DFT results

formula; space group; system; theory; result
AgAuCs2O2; Fmmm; -; r²SCAN; magnetic moment per atom 0.00 Bohr magnetons per atom
silicon triboride (SiB3); P2/m; -; r²SCAN; high-frequency dielectric constant ε∞ (r2SCAN) 10.44
GeMgO6Y2; P21/c; -; G0W0@r2SCAN, before the exciton; calculated G0W0 band gap without excitonic effects 7.47 eV
Be2Ru; P-62m; non-spin-polarized; r²SCAN; formation energy per atom -0.43 eV per atom